First-principles data

Q: What does RPBE give for Mo substituting for Si at the asymmetric 60° grain boundary (-9 3 4)/(-5 -1 20) in C11b MoSi2 (lowest arrangement found, 6.63 antisite atoms per nm²) (remark: not checked against measurements; a lower structure may exist)?
A: The segregation energy averaged over the antisite atoms (from a substitutional site in bulk MoSi2, negative = favourable) is -3.16 eV.

Q: What does r²SCAN give for Si substituting for Mo at the coincidence interface of tetragonal MoSi2(110) with Ti-terminated TiN(111) (substituting for Mo 1.0 Å from the interface plane, one antisite atom per 0.71 nm², matched at 4:9 surface cells, rotated by 0.1°, TiN strained by 0.9% and 0.6%) (remark: not checked against measurements; an idealized interface, with no sites tried inside the TiN)?
A: The E_seg vs. substitutional solute in bulk MoSi2 (E_seg < 0: segregation favored) is -2.64 eV.